DFT results

amorphous In-Ga oxide (In:Ga = 1:2), O atom (neighbours Ga at 1.81 Å (which has 4 O), In at 2.08 Å (5 O), In at 2.26 Å (5 O); 2.54 Å from the defect) at an O vacancy (charge 0; the missing O was bonded to 2 In and 1 Ga; nearest metals Ga at 1.5 Å, In at 1.8 Å, In at 2.3 Å, Ga at 3.4 Å and Ga at 3.4 Å) by r2SCAN with a full core hole (remark: such values missed their lab check; a learned potential made the glass) -> shift of the onset of the O K-edge absorption (relative to the same atom without the defect) -0.49 eV, shift of the centroid of the O K-edge absorption (relative to the same atom without the defect) -0.27 eV
a-InGaZnO4 (cooling rate 3 K/ps), O atom (neighbours Ga at 1.74 Å (which has 3 O), Zn at 1.95 Å (4 O), Zn at 2.00 Å (4 O); 3.03 Å from the defect) at an O vacancy (charge +2; the missing O was bonded to 1 In, 1 Ga and 1 Zn; nearest metals Zn at 2.2 Å, Ga at 2.5 Å, In at 2.7 Å, Ga at 3.2 Å and In at 3.4 Å) by r2SCAN with a full core hole (remark: such values missed their lab check; a learned potential made the glass) -> shift of the onset of the O K-edge absorption (relative to the same atom without the defect) -1.33 eV, shift of the centroid of the O K-edge absorption (relative to the same atom without the defect) -0.16 eV
In-Ga-Zn oxide (amorphous, 2:3:1 metal atomic ratio), O atom (of a hydroxyl; neighbours Ga at 1.88 Å (which has 4 O), In at 2.15 Å (6 O); H at 0.988 Å; 0.99 Å from the defect) at interstitial H (charge +1; as a hydroxyl; nearest metals Ga at 2.4 Å, In at 2.5 Å, Ga at 2.5 Å, Ga at 2.8 Å and Ga at 3.0 Å) by LAK with a full core hole on r2SCAN geometries (remark: such values missed their lab check; a learned potential made the glass; includes a lasting rearrangement of the glass) -> shift of the onset of the O K-edge absorption (relative to the same atom without the defect) 1.96 eV, shift of the centroid of the O K-edge absorption (relative to the same atom without the defect) 0.87 eV
amorphous Ga-Zn oxide (Ga:Zn = 1:2), O atom (of a hydroxyl; neighbours Zn at 1.97 Å (which has 4 O), Zn at 2.07 Å (4 O), Zn at 2.08 Å (4 O); H at 0.973 Å; 0.97 Å from the defect) at interstitial H (charge +1; as a hydroxyl; nearest metals Zn at 2.5 Å, Zn at 2.5 Å, Zn at 2.5 Å, Zn at 2.8 Å and Zn at 2.8 Å) by r2SCAN with a full core hole (remark: such values missed their lab check; a learned potential made the glass) -> shift of the onset of the O K-edge absorption (relative to the same atom without the defect) 2.35 eV, shift of the centroid of the O K-edge absorption (relative to the same atom without the defect) 0.73 eV
In-Ga-Zn oxide (amorphous, 5:1:3 metal atomic ratio), O atom (of a hydroxyl; neighbours In at 2.11 Å (which has 6 O), Zn at 2.13 Å (5 O); H at 1.008 Å; 1.01 Å from the defect) at interstitial H (charge +1; as a hydroxyl; nearest metals In at 2.5 Å, In at 2.6 Å, Zn at 2.6 Å, In at 2.7 Å and Zn at 2.7 Å) by LAK with a full core hole on r2SCAN geometries (remark: such values missed their lab check; a learned potential made the glass) -> shift of the onset of the O K-edge absorption (relative to the same atom without the defect) 1.86 eV, shift of the centroid of the O K-edge absorption (relative to the same atom without the defect) 1.51 eV
amorphous In-Ga-Zn oxide (In:Ga:Zn = 1:1:2), O atom (of a hydroxyl; neighbours Zn at 1.90 Å (which has 4 O), Zn at 2.06 Å (4 O), In at 2.32 Å (6 O); H at 1.008 Å; 1.01 Å from the defect) at interstitial H (charge +1; as a hydroxyl; nearest metals Zn at 2.4 Å, Zn at 2.6 Å, Zn at 2.8 Å, Ga at 2.9 Å and In at 3.0 Å) by LAK with a full core hole on r2SCAN geometries (remark: such values missed their lab check; a learned potential made the glass; includes a lasting rearrangement of the glass) -> shift of the onset of the O K-edge absorption (relative to the same atom without the defect) 2.33 eV, shift of the centroid of the O K-edge absorption (relative to the same atom without the defect) 1.08 eV
amorphous oxide of In and Ga in the atomic ratio 1:1, O atom (neighbours In at 2.06 Å (which has 5 O), In at 2.06 Å (5 O), In at 2.11 Å (6 O); 2.77 Å from the defect) at an O vacancy (charge 0; the missing O was bonded to 3 In and 1 Ga; nearest metals Ga at 1.5 Å, In at 2.0 Å, In at 2.4 Å, In at 2.5 Å and Ga at 3.5 Å) by LAK with a full core hole on r2SCAN geometries (remark: such values missed their lab check; a learned potential made the glass) -> shift of the onset of the O K-edge absorption (relative to the same atom without the defect) 0.00 eV, shift of the centroid of the O K-edge absorption (relative to the same atom without the defect) -0.04 eV
amorphous oxide of In and Ga in the atomic ratio 2:1, O atom (of a hydroxyl; neighbours Ga at 1.91 Å (which has 5 O), In at 2.32 Å (6 O); H at 0.973 Å; 0.97 Å from the defect) at interstitial H (charge +1; as a hydroxyl; nearest metals Ga at 2.4 Å, In at 2.7 Å, Ga at 2.8 Å, Ga at 3.0 Å and In at 3.2 Å) by r2SCAN with a full core hole (remark: such values missed their lab check; a learned potential made the glass) -> shift of the onset of the O K-edge absorption (relative to the same atom without the defect) 1.42 eV, shift of the centroid of the O K-edge absorption (relative to the same atom without the defect) 0.61 eV
amorphous oxide of Ga and Zn in the atomic ratio 5:1, O atom (of a hydroxyl; neighbours Ga at 1.89 Å (which has 4 O), Ga at 1.94 Å (4 O); H at 0.968 Å; 0.97 Å from the defect) at interstitial H (charge +1; as a hydroxyl; nearest metals Ga at 2.5 Å, Ga at 2.6 Å, Ga at 3.1 Å, Ga at 3.4 Å and Ga at 3.5 Å) by r2SCAN with a full core hole (remark: such values missed their lab check; a learned potential made the glass) -> shift of the onset of the O K-edge absorption (relative to the same atom without the defect) 3.08 eV, shift of the centroid of the O K-edge absorption (relative to the same atom without the defect) 1.19 eV
amorphous oxide of Ga and Zn in the atomic ratio 1:1, O atom (neighbours Ga at 1.84 Å (which has 4 O), Ga at 1.85 Å (4 O), Zn at 1.93 Å (4 O); 3.76 Å from the defect) at an O vacancy (charge +2; the missing O was bonded to 2 Ga and 1 Zn; nearest metals Ga at 1.9 Å, Zn at 2.0 Å, Ga at 2.7 Å, Ga at 3.3 Å and Zn at 3.4 Å) by r2SCAN with a full core hole (remark: such values missed their lab check; a learned potential made the glass) -> shift of the onset of the O K-edge absorption (relative to the same atom without the defect) -0.28 eV, shift of the centroid of the O K-edge absorption (relative to the same atom without the defect) 0.43 eV
amorphous oxide of In and Zn in the atomic ratio 1:2, O atom (neighbours Zn at 2.02 Å (which has 4 O), In at 2.12 Å (5 O), Zn at 2.16 Å (5 O), In at 2.19 Å (4 O); 2.85 Å from the defect) at an O vacancy (charge 0; the missing O was bonded to 2 In and 1 Zn; nearest metals Zn at 1.6 Å, In at 1.7 Å, In at 1.8 Å, In at 3.3 Å and Zn at 3.6 Å) by LAK with a full core hole on r2SCAN geometries (remark: such values missed their lab check; a learned potential made the glass) -> shift of the onset of the O K-edge absorption (relative to the same atom without the defect) -0.34 eV, shift of the centroid of the O K-edge absorption (relative to the same atom without the defect) -0.07 eV
In-Ga-Zn oxide (amorphous, 3:2:1 metal atomic ratio), O atom (of a hydroxyl; neighbours Ga at 1.92 Å (which has 4 O), In at 2.17 Å (6 O), In at 2.46 Å (6 O); H at 0.998 Å; 1.0 Å from the defect) at interstitial H (charge +1; as a hydroxyl; nearest metals Ga at 2.5 Å, In at 2.6 Å, Ga at 2.6 Å, In at 2.7 Å and In at 2.8 Å) by LAK with a full core hole on r2SCAN geometries (remark: such values missed their lab check; a learned potential made the glass) -> shift of the onset of the O K-edge absorption (relative to the same atom without the defect) 2.50 eV, shift of the centroid of the O K-edge absorption (relative to the same atom without the defect) 1.16 eV
amorphous oxide of In and Zn in the atomic ratio 1:3, O atom (of a hydroxyl; neighbours Zn at 1.99 Å (which has 4 O), Zn at 1.99 Å (4 O), Zn at 1.99 Å (4 O); H at 1.033 Å; 1.03 Å from the defect) at interstitial H (charge +1; as a hydroxyl; nearest metals Zn at 2.4 Å, Zn at 2.4 Å, Zn at 2.5 Å, Zn at 2.5 Å and In at 3.0 Å) by LAK with a full core hole on r2SCAN geometries (remark: such values missed their lab check; a learned potential made the glass; includes a lasting rearrangement of the glass) -> shift of the onset of the O K-edge absorption (relative to the same atom without the defect) 1.41 eV, shift of the centroid of the O K-edge absorption (relative to the same atom without the defect) 1.32 eV
amorphous oxide of In and Zn in the atomic ratio 5:1, O atom (of a hydroxyl; neighbours In at 2.23 Å (which has 5 O), In at 2.23 Å (5 O), In at 2.27 Å (6 O); H at 0.988 Å; 0.99 Å from the defect) at interstitial H (charge +1; as a hydroxyl; nearest metals In at 2.6 Å, In at 2.8 Å, In at 2.9 Å, In at 2.9 Å and In at 3.1 Å) by LAK with a full core hole on r2SCAN geometries (remark: such values missed their lab check; a learned potential made the glass) -> shift of the onset of the O K-edge absorption (relative to the same atom without the defect) 2.43 eV, shift of the centroid of the O K-edge absorption (relative to the same atom without the defect) 1.03 eV
amorphous In-Ga-Zn oxide (In:Ga:Zn = 4:1:1), O atom (neighbours Zn at 2.05 Å (which has 4 O), In at 2.15 Å (5 O), In at 2.16 Å (6 O), In at 2.41 Å (6 O); 2.56 Å from the defect) at an O vacancy (charge +2; the missing O was bonded to 3 In and 2 Zn; nearest metals In at 2.3 Å, Zn at 2.5 Å, In at 2.5 Å, Zn at 2.5 Å and In at 2.6 Å) by r2SCAN with a full core hole (remark: such values missed their lab check; a learned potential made the glass; includes a lasting rearrangement of the glass) -> shift of the onset of the O K-edge absorption (relative to the same atom without the defect) -0.48 eV, shift of the centroid of the O K-edge absorption (relative to the same atom without the defect) 0.00 eV
amorphous In-Ga-Zn oxide (In:Ga:Zn = 1:4:1), O atom (of a hydroxyl; neighbours Ga at 1.91 Å (which has 4 O), Zn at 2.19 Å (4 O), In at 2.37 Å (6 O); H at 0.989 Å; 0.99 Å from the defect) at interstitial H (charge +1; as a hydroxyl; nearest metals Ga at 2.3 Å, Zn at 2.3 Å, Ga at 2.4 Å, Ga at 2.5 Å and In at 2.8 Å) by r2SCAN with half a core hole (remark: such values missed their lab check; a learned potential made the glass) -> shift of the onset of the O K-edge absorption (relative to the same atom without the defect) 2.11 eV, shift of the centroid of the O K-edge absorption (relative to the same atom without the defect) 1.40 eV
amorphous oxide of In and Ga in the atomic ratio 3:1, O atom (neighbours In at 2.06 Å (which has 5 O), In at 2.14 Å (5 O), In at 2.36 Å (6 O), In at 2.42 Å (6 O); 3.62 Å from the defect) at an O vacancy (charge +2; the missing O was bonded to 4 In; nearest metals In at 2.1 Å, In at 2.2 Å, In at 2.4 Å, In at 2.6 Å and In at 3.5 Å) by r2SCAN with a full core hole (remark: such values missed their lab check; a learned potential made the glass; the structure isn't a minimum in HSE06) -> shift of the onset of the O K-edge absorption (relative to the same atom without the defect) -0.08 eV, shift of the centroid of the O K-edge absorption (relative to the same atom without the defect) -0.24 eV
amorphous oxide of In and Zn in the atomic ratio 2:1, O atom (of a hydroxyl; neighbours Zn at 2.02 Å (which has 4 O), Zn at 2.09 Å (4 O), In at 2.33 Å (6 O); H at 0.967 Å; 0.97 Å from the defect) at interstitial H (charge +1; as a hydroxyl; nearest metals Zn at 2.4 Å, Zn at 2.5 Å, Zn at 2.5 Å, In at 2.8 Å and Zn at 2.9 Å) by r2SCAN with half a core hole (remark: such values missed their lab check; a learned potential made the glass) -> shift of the onset of the O K-edge absorption (relative to the same atom without the defect) 1.97 eV, shift of the centroid of the O K-edge absorption (relative to the same atom without the defect) 1.33 eV
In-Ga-Zn oxide (amorphous, 2:1:3 metal atomic ratio), O atom (neighbours Zn at 1.91 Å (which has 4 O), Zn at 1.93 Å (4 O), Zn at 1.96 Å (4 O); 3.11 Å from the defect) at an O vacancy (charge +2; the missing O was bonded to 2 In and 2 Zn; nearest metals Zn at 1.8 Å, In at 2.6 Å, Zn at 2.6 Å, In at 2.7 Å and In at 3.4 Å) by r2SCAN with a full core hole (remark: such values missed their lab check; a learned potential made the glass; includes a lasting rearrangement of the glass) -> shift of the onset of the O K-edge absorption (relative to the same atom without the defect) -0.49 eV, shift of the centroid of the O K-edge absorption (relative to the same atom without the defect) -0.09 eV
In-Ga-Zn oxide (amorphous, 3:1:1 metal atomic ratio), O atom (of a hydroxyl; neighbours In at 2.10 Å (which has 6 O), In at 2.11 Å (5 O), In at 2.25 Å (6 O); H at 0.991 Å; 0.99 Å from the defect) at interstitial H (charge +1; as a hydroxyl; nearest metals In at 2.3 Å, In at 2.6 Å, In at 2.7 Å, In at 2.9 Å and In at 3.3 Å) by LAK with a full core hole on r2SCAN geometries (remark: such values missed their lab check; a learned potential made the glass; includes a lasting rearrangement of the glass) -> shift of the onset of the O K-edge absorption (relative to the same atom without the defect) 2.40 eV, shift of the centroid of the O K-edge absorption (relative to the same atom without the defect) 1.17 eV
amorphous In2O3, O atom (neighbours In at 2.00 Å (which has 4 O), In at 2.13 Å (6 O), In at 2.14 Å (6 O); 2.74 Å from the defect) at an O vacancy (charge +2; the missing O was bonded to 4 In; nearest metals In at 2.3 Å, In at 2.5 Å, In at 2.5 Å, In at 2.7 Å and In at 3.7 Å) by LAK with a full core hole on r2SCAN geometries (remark: such values missed their lab check; a learned potential made the glass) -> shift of the onset of the O K-edge absorption (relative to the same atom without the defect) -0.45 eV, shift of the centroid of the O K-edge absorption (relative to the same atom without the defect) 0.13 eV
amorphous oxide of In and Ga in the atomic ratio 1:5, O atom (neighbours Ga at 1.95 Å (which has 4 O), Ga at 1.98 Å (5 O), Ga at 2.01 Å (5 O), Ga at 2.27 Å (5 O); 3.87 Å from the defect) at an O vacancy (charge +2; the missing O was bonded to 1 In and 2 Ga; nearest metals Ga at 2.4 Å, Ga at 2.6 Å, In at 2.6 Å, In at 3.0 Å and Ga at 3.1 Å) by r2SCAN with a full core hole (remark: such values missed their lab check; a learned potential made the glass; includes a lasting rearrangement of the glass) -> shift of the onset of the O K-edge absorption (relative to the same atom without the defect) 0.43 eV, shift of the centroid of the O K-edge absorption (relative to the same atom without the defect) -0.58 eV
amorphous oxide of Ga and Zn in the atomic ratio 2:1, O atom (neighbours Ga at 1.86 Å (which has 4 O), Ga at 1.89 Å (4 O), Ga at 1.95 Å (3 O); 3.18 Å from the defect) at an O vacancy (charge 0; the missing O was bonded to 2 Ga and 1 Zn; nearest metals Zn at 1.6 Å, Ga at 1.7 Å, Ga at 2.4 Å, Ga at 3.1 Å and Ga at 3.2 Å) by r2SCAN with a full core hole (remark: such values missed their lab check; a learned potential made the glass) -> shift of the onset of the O K-edge absorption (relative to the same atom without the defect) -0.60 eV, shift of the centroid of the O K-edge absorption (relative to the same atom without the defect) 0.16 eV
amorphous In-Zn oxide (In:Zn = 1:5), O atom (of a hydroxyl; neighbours Zn at 2.01 Å (which has 4 O), Zn at 2.14 Å (4 O), In at 2.49 Å (6 O); H at 0.976 Å; 0.98 Å from the defect) at interstitial H (charge +1; as a hydroxyl; nearest metals Zn at 2.4 Å, Zn at 2.4 Å, Zn at 2.6 Å, Zn at 2.6 Å and In at 2.7 Å) by LAK with a full core hole on r2SCAN geometries (remark: such values missed their lab check; a learned potential made the glass) -> shift of the onset of the O K-edge absorption (relative to the same atom without the defect) 1.97 eV, shift of the centroid of the O K-edge absorption (relative to the same atom without the defect) 0.85 eV